| crystal | symmetry | method | result |
|---|---|---|---|
| Cr2N7VZr4 | C2/m, monoclinic | MACE-MPA-0 (machine-learned potential) | G_VRH 104.1 GPa; Hill-averaged Young's modulus 268.3 GPa; Poisson's ratio from the Hill-averaged bulk and shear moduli 0.289; polycrystalline P-wave velocity 7.213 km s⁻¹; polycrystalline transverse sound velocity 3.929 km s⁻¹; Θ_D (elastic) 589.0 K |
| NbSi5C6 | P3m1 | SevenNet-0 (machine-learned potential) | G_VRH 100.1 GPa; Hill-averaged Young's modulus 258.1 GPa; c11 353.2 GPa; c12 137.1 GPa; c13 116.9 GPa; c33 392.8 GPa |
| GeO7Sc2Si | Cm, monoclinic | GGA-PBE | G_VRH 59.64 GPa; Hill-averaged Young's modulus 157.2 GPa; Poisson's ratio from the Hill-averaged bulk and shear moduli 0.318; polycrystalline P-wave velocity 7.761 km s⁻¹; polycrystalline transverse sound velocity 4.011 km s⁻¹ |
| Fe3GeNa3O8 | P2/m, monoclinic | SevenNet-l3i5 (machine-learned potential) | G_VRH 50.85 GPa; Hill-averaged Young's modulus 130.5 GPa; Poisson's ratio from the Hill-averaged bulk and shear moduli 0.283; polycrystalline P-wave velocity 6.351 km s⁻¹; polycrystalline transverse sound velocity 3.493 km s⁻¹; Θ_D (elastic) 511.9 K |
| S2SnZn | Pm, monoclinic | LDA | G_VRH 20.13 GPa; Hill-averaged Young's modulus 49.92 GPa; Poisson's ratio from the Hill-averaged bulk and shear moduli 0.240 |
| LuO3Y | P3m1, trigonal | SevenNet-l3i5 (machine-learned potential) | G_VRH 35.35 GPa; Hill-averaged Young's modulus 98.07 GPa; c11 251.3 GPa; c12 148.5 GPa; c13 96.31 GPa; c33 169.3 GPa |
| LuO8ScTa2 | P2, monoclinic | SevenNet-l3i5 (machine-learned potential) | G_VRH 63.63 GPa; Hill-averaged Young's modulus 168.5 GPa; Poisson's ratio from the Hill-averaged bulk and shear moduli 0.324; polycrystalline P-wave velocity 5.544 km s⁻¹; polycrystalline transverse sound velocity 2.827 km s⁻¹; Θ_D (elastic) 408.1 K |
| TiCoCuAl | Pmmm | MACE-MPA-0 (machine-learned potential) | G_VRH 56.58 GPa; Hill-averaged Young's modulus 150.7 GPa; Poisson's ratio from the Hill-averaged bulk and shear moduli 0.331; polycrystalline P-wave velocity 5.967 km s⁻¹; polycrystalline transverse sound velocity 2.997 km s⁻¹; Θ_D (elastic) 425.5 K |
| AlGa4P5 | R3m, rhombohedral | GFN1-xTB (tight binding) | G_VRH 39.17 GPa; Hill-averaged Young's modulus 98.73 GPa; c11 127.8 GPa; c12 42.98 GPa; c13 35.11 GPa; c33 135.8 GPa |
| CdO5Zn4 | R3m, rhombohedral | MACE-MPA-0 (machine-learned potential) | G_VRH 33.69 GPa; Hill-averaged Young's modulus 92.11 GPa; c11 171.2 GPa; c12 86.03 GPa; c13 80.58 GPa; c33 204.8 GPa |
| rock-salt MgSe | Fm-3m | GGA-PBE | G_VRH 41.73 GPa; Hill-averaged Young's modulus 102.0 GPa; c11 115.2 GPa; c12 34.17 GPa; c44 42.54 GPa |
| TiWCP | P-6m2 | PET-MAD-S 1.6 (machine-learned potential) | G_VRH 131.8 GPa; Hill-averaged Young's modulus 331.2 GPa; c11 358.2 GPa; c12 142.1 GPa; c13 164.8 GPa; c33 381.7 GPa |